Task: estimate the r2SCAN ΔSCF on r2SCAN+rVV10 geometries result for a surface Zn atom (bonded to 2 F and 3 O; 1.3 Å below the adsorbate-free surface's top heavy atom) beside reacted XeF2 (split into FXe (on O) and F (on Zn)) on fluorinated w-ZnO(10-10), 11.9 F nm⁻² (surface coverage 0.75 nm⁻²) (remark: its lab check passed, but had no case like this; the surface is metastable, as it has a lower form; other products may be lower).
Answer: Zn 2p3/2 binding energy shift relative to the substrate peak 0.53 eV, Zn 2p3/2 CLS in the initial-state approximation, relative to the substrate peak -0.17 eV and Zn 2p3/2 final-state shift vs. the substrate line 0.70 eV